r2SCAN run on nickel monosilicide in Pnma, no. 62, point defect Hᵢ, MnP prototype, 96 atoms in the defect-free supercell finished: highest principal value of the elastic dipole tensor = 4.8 eV